First-principles data

Formula & Symmetry & Case & Method & Remark & Result \\
\hline
hexagonal ruthenium metal (Ru) & P6₃/mmc & Zn replacing Ru at the peak of the γ-surface path for a 1/3[1̄21̄0] displacement on (101̄0) & PBEsol on r2SCAN geometries & not checked against measurements & segregation energy at the site closest to the fault plane (negative = bound) -0.377 eV; E_seg at the most stable site near the fault, negative for binding -0.544 eV \\
Sb substituting for one Co atom at a depth of 3.0 Å in Co/Si-terminated CoSi(100) & - & - & rev-vdW-DF2 & this method missed its lab check on pure metals; run without spin, though it may be magnetic; metastable, as a structure with a displaced host atom lies over 1 eV lower; reference state: metastable, as a structure with a displaced host atom lies over 1 eV lower & energy change on moving the impurity to this site from an equivalent site 4.3 Å below the surface -0.87 eV \\
hexagonal carborundum (SiC) & P6₃mc & Tl_Si at the (4,1) SF on (0001), 4H polytype, Zhdanov numbers counted towards the Si face, charge -1 & HSE06 on r2SCAN geometries (VASP) & not checked against measurements; uncertain by about 0.005 eV from the potential step across the fault & segregation energy (on the site nearest the fault plane, negative if bound, from the bulk's hexagonal site, from the side of the polar fault on which the guest's energy is lower) 0.013 eV; segregation energy (on the lowest site near the fault, negative if bound, from the bulk's hexagonal site, from the side of the polar fault on which the guest's energy is lower) -0.075 eV \\
cubic elemental silicon (Si) & Fd3̄m & bismuth at a substitutional silicon site at the extrinsic stacking fault on the (111) plane, charge 0, with its carrier, as in a heavily doped crystal & PBEsol on rescaled r2SCAN geometries (VASP) & not checked against measurements & segregation energy at the site closest to the fault plane (negative = bound) -0.004 eV; E_seg at the most stable site near the fault, negative for binding -0.040 eV \\
cubic aluminium (Al) & Fm3̄m & nitrogen interstitial at a coherent twin boundary (CTB) lying on (111) & r2SCAN (VASP) & not checked against measurements & segregation energy for the most stable site in the planar fault, with negative values meaning binding -0.017 eV \\
cubic cadmium(II) telluride (CdTe) & F4̄3m & Zn_Cd at the (111) intrinsic stacking fault, charge 0 & PBEsol on r2SCAN geometries & not checked against measurements & segregation energy at the site closest to the fault plane (negative = bound) 0.011 eV; E_seg at the most stable site near the fault, negative for binding 0.002 eV \\
cubic indium(III) arsenide (InAs) & F4̄3m & C_As at the (111) intrinsic stacking fault, charge -1 & r2SCAN & not checked against measurements & dopant segregation energy at the site closest to the fault plane, taken from the side of the polar fault with the lower dopant energy, negative values meaning segregation is favored 0.043 eV; dopant segregation energy at the most favorable site near the fault, taken from the side of the polar fault with the lower dopant energy, negative values meaning segregation is favored 0.010 eV \\
Zr & P63/mmc & Sc on Zr's site at the I2 stacking fault on (0001) & r2SCAN & not checked against measurements & segregation energy at the site closest to the fault plane (negative = bound) 0.098 eV; E_seg at the most stable site near the fault, negative for binding 0.017 eV \\
Sb_Si defect 3.1 Å beneath the Ni-terminated (100) surface of δ-Ni₂Si & - & axes b < a < c & r2SCAN+rVV10 on rescaled rev-vdW-DF2 geometries & the same calculation in rev-vdW-DF2 missed its lab check on pure metals & energy change on moving the impurity to this site from an equivalent site 3.5 Å below the surface -0.01 eV \\
orthorhombic titanium disilicide (TiSi₂) & Fddd & N_Si at the (001) stacking fault, with a shift of 1/4[110], axes b < a < c & PBEsol on r2SCAN geometries & not checked against measurements; the reference site may not be converged; a lower structure may be missing & segregation energy at the site closest to the fault plane (negative = bound) -0.201 eV \\
hexagonal gallium(III) nitride (GaN) & P6₃mc & As replacing Ga at the I_2 fault, (0001) plane,, charge 0 & HSE06 on r2SCAN geometries & not checked against measurements & segregation energy at the site closest to the fault plane (negative = bound) -0.112 eV \\
C & Fd-3m & Hf on C's site at the intrinsic stacking fault on (111), charge 0 & PBEsol on rescaled r2SCAN geometries (VASP) & not checked against measurements & segregation energy at the site closest to the fault plane (negative = bound) -0.975 eV \\
IrAl & Pm-3m & Hf on Al's site at the antiphase boundary on (110), with a shift of 1/2[1-11], after sliding sideways from the ideal structure & RPBE on r2SCAN geometries & not checked against measurements & segregation energy at the site closest to the fault plane (negative = bound) -0.543 eV \\
hexagonal aluminium nitride (AlN) & P6₃mc & Ge replacing N at the I_2 fault, (0001) plane,, charge -1 & r2SCAN & not checked against measurements & dopant segregation energy at the site closest to the fault plane, taken from the side of the polar fault with the lower dopant energy, negative values meaning segregation is favored -0.011 eV; dopant segregation energy at the most favorable site near the fault, taken from the side of the polar fault with the lower dopant energy, negative values meaning segregation is favored -0.178 eV \\
cubic aluminium arsenide (AlAs) & F4̄3m & Mg_Al at the (111) intrinsic stacking fault, charge -1 & PBEsol on r2SCAN geometries & not checked against measurements & dopant segregation energy at the site closest to the fault plane, taken from the side of the polar fault with the lower dopant energy, negative values meaning segregation is favored -0.007 eV; dopant segregation energy at the most favorable site near the fault, taken from the side of the polar fault with the lower dopant energy, negative values meaning segregation is favored -0.016 eV \\
Ir & Fm-3m & La on Ir's site at the intrinsic stacking fault on (111) & r2SCAN & not checked against measurements & segregation energy at the site closest to the fault plane (negative = bound) -0.497 eV \\
cubic elemental silver (Ag) & Fm3̄m & Cr substituting for Ag at the (111) coherent twin boundary & PBEsol on r2SCAN geometries & not checked against measurements & segregation energy at the site closest to the fault plane (negative = bound) 0.011 eV; E_seg at the most stable site near the fault, negative for binding 0.004 eV \\
cubic ruthenium monoaluminide (RuAl) & Pm3̄m & substitutional Cr on the Al site at the [001](110) unstable stacking fault & r2SCAN & not checked against measurements; the reference site may not be converged; the guest's magnetic state differs between sites; this method probably overstates the magnetism; the straight path's top, though a path that relaxes sideways is lower & segregation energy at the site closest to the fault plane (negative = bound) 0.490 eV; E_seg at the most stable site near the fault, negative for binding 0.018 eV \\
Pt & Fm-3m & interstitial B at the coherent twin boundary on (111) & PBEsol on r2SCAN geometries & not checked against measurements & segregation energy for the most stable site in the planar fault, with negative values meaning binding -0.114 eV \\
cubic germanium (Ge) & Fd3̄m & interstitial Pt at the (111) extrinsic stacking fault, charge 0 & PBEsol on rescaled r2SCAN geometries (VASP) & not checked against measurements & segregation energy E_seg for the most favourable site at or adjacent to the fault (negative for binding) -0.146 eV \\
cubic metallic rhodium (Rh) & Fm3̄m & As replacing Rh at the peak of the γ-surface path for a 1/6[112̄] displacement on (111) & PBEsol on r2SCAN geometries & not checked against measurements & segregation energy at the site closest to the fault plane (negative = bound) -0.250 eV \\
Al3Sc & Pm-3m & Ti on Al's site at the coherent twin boundary on (111) & r2SCAN & not checked against measurements & segregation energy at the site closest to the fault plane (negative = bound) -0.042 eV; E_seg at the most stable site near the fault, negative for binding -0.073 eV; change in fault energy per 1% of sites, estimated for a dilute random solid solution -4.7 mJ/m² \\
W & Im-3m & Bi on W's site at the top of the slip by 1/2[11-1] on (112) & RPBE on r2SCAN geometries & not checked against measurements & segregation energy at the site closest to the fault plane (negative = bound) -1.602 eV \\
C_Al in NiAl(110) (top surface layer, Al/Ni-terminated) & - & C relaxes off the site & rev-vdW-DF2 & this method missed its lab check on pure metals; reference state: metastable, as a structure with a displaced host atom lies lower & energy change on moving the impurity to this site from an equivalent site 4.2 Å below the surface -0.70 eV \\
cubic gold (Au) & Fm3̄m & Ti replacing Au at the peak of the γ-surface path for a 1/6[112̄] displacement on (111) & PBEsol on r2SCAN geometries & not checked against measurements & segregation energy at the site closest to the fault plane (negative = bound) 0.112 eV; E_seg at the most stable site near the fault, negative for binding 0.006 eV \\
cubic boron nitride (BN) & F4̄3m & Sb substituting for N at the (111) coherent twin boundary, a rotation twin, charge 0 & PBEsol on r2SCAN geometries & not checked against measurements & segregation energy at the site closest to the fault plane (negative = bound) -0.308 eV \\
Ge replacing one Rh atom at a depth of 0.5 Å in Si-terminated RhSi(011) (MnP structure) & - & axes b < a < c, Ge relaxes off the site & rev-vdW-DF2 & this method missed its lab check on pure metals; metastable, as the impurity lies lower away from the site; reference state: a whole plane shifted sideways, so it may depend on the slab's size; reference state: metastable, as a structure with a displaced host atom lies lower & energy change on moving the impurity to this site from an equivalent site 3.3 Å below the surface -1.19 eV \\
cubic gallium(III) antimonide (GaSb) & F4̄3m & Mg substituting for Ga at the (111) coherent twin boundary, a rotation twin, charge -1 & r2SCAN & not checked against measurements & dopant segregation energy at the site closest to the fault plane, taken from the side of the polar fault with the lower dopant energy, negative values meaning segregation is favored -0.013 eV \\
cubic copper (Cu) & Fm3̄m & Co substituting for Cu at the (111) coherent twin boundary & r2SCAN & not checked against measurements; an electronic state is unsure & segregation energy at the site closest to the fault plane (negative = bound) 0.111 eV; E_seg at the most stable site near the fault, negative for binding 0.000 eV \\
cubic indium(III) antimonide (InSb) & F4̄3m & Sn_In at the (111) intrinsic stacking fault, charge +1 & PBEsol on rescaled r2SCAN geometries (VASP) & not checked against measurements; uncertain by about 0.005 eV from the potential step across the fault & dopant segregation energy at the site closest to the fault plane, taken from the side of the polar fault with the lower dopant energy, negative values meaning segregation is favored -0.003 eV \\
cubic gallium(III) arsenide (GaAs) & F4̄3m & Mg substituting for Ga at the (111) coherent twin boundary, a rotation twin, charge -1 & r2SCAN (VASP) & not checked against measurements; uncertain by about 0.005 eV from the potential step across the fault & dopant segregation energy at the site closest to the fault plane, taken from the side of the polar fault with the lower dopant energy, negative values meaning segregation is favored -0.024 eV \\
cubic boron monoarsenide (BAs) & F4̄3m & Be substituting for B at the (111) coherent twin boundary, a rotation twin, charge -1 & HSE06 on r2SCAN geometries (VASP) & not checked against measurements; uncertain by about 0.005 eV from the potential step across the fault & dopant segregation energy at the site closest to the fault plane, taken from the side of the polar fault with the lower dopant energy, negative values meaning segregation is favored -0.014 eV; dopant segregation energy at the most favorable site near the fault, taken from the side of the polar fault with the lower dopant energy, negative values meaning segregation is favored -0.028 eV \\